DFT results

crystal  space group  functional  volume [A^3/atom]
Al₆Cu₃Ni  P3m1, trigonal  PET-OMat-S (machine-learned potential)  15
Si₃CO₈  C2, monoclinic  SevenNet-0 (machine-learned potential)  15
Al₃Co₃Nb₂TaLi₃  Imm2, orthorhombic  r2SCAN+rVV10  13
FeTi₃  Pm3̄n, cubic  DFT-r2SCAN  15
HgBeS₂  I4̄2d, tetragonal  DFT-HSE06  19
PdPt₄Zr  Cmcm, orthorhombic  DFT-PBEsol  16
Zn₄Pd₅Sc  P4/mmm, tetragonal  PET-OMAD-S (machine-learned potential)  14
TiNb2TaCo4Si4  Pmm2  DFT-PBEsol  13
Bi₂GaHf₆  P6̄2m, hexagonal  MS1  22
OsSi₂  Cmce, orthorhombic  DFT-r2SCAN  14
ordered Ge₀.₃₇₅Sn₀.₆₂₅  I4̄2m, tetragonal  DFT-r2SCAN  30
AgNiSc₂  P4/mmm, tetragonal  r2SCAN+rVV10  18
ZnGeTe  P3m1, trigonal  MACE-MPA-0 (machine-learned potential)  24
GaInFe₆B  P6̄, hexagonal  DFT (LDA)  11
Pb₃SSe₂  P2₁/m, monoclinic  DFT-r2SCAN  29
Ni₃Pd₃Co  Imm2, orthorhombic  EAM (force field)  13
ordered W₃Se₁.₅S₀.₅  Amm2, orthorhombic  rVV10  18
Al₆N₄AsP  Cm, monoclinic  DFT-HSE06  13
Sc₆GeSe₂S₃  C2/m, monoclinic  PET-OMat-S (machine-learned potential)  19
BiRhSr  P2₁/m, monoclinic  r2SCAN+SOC  30
ordered InTe₀.₅S₀.₅  Ima2, orthorhombic  DFT (LDA)  26
Ba₅Sb₄  Cmce, orthorhombic  DFT-r2SCAN  42
HfTiGa4Al6  I-42m  DFT-r2SCAN  17
AlIn₂Sc₅  I4/mmm, tetragonal  DFT-r2SCAN  22
GaInTi₆Se  F4̄3m, cubic  r2SCAN+SOC  18
Sn₂TaTi₃  P3̄m1, trigonal  DFT-r2SCAN  18
LiPtLa₂In₂Mg₂  P1, triclinic  MACE-MPA-0 (machine-learned potential)  24
CuNbTe₂  P2₁/m, monoclinic  MACE-MPA-0 (machine-learned potential)  23
Ta₈Nb  I4/mmm, tetragonal  MACE-MPA-0 (machine-learned potential)  18
Sn₃Hg₂CdAg₆S₆Se₆  P1, triclinic  DFT-PBEsol  26
ordered Hf₀.₇₅Zr₀.₂₅O₂  I4̄2m, tetragonal  M06-SX  11
Sc₂AsSe  R3̄m, rhombohedral  DFT-r2SCAN  21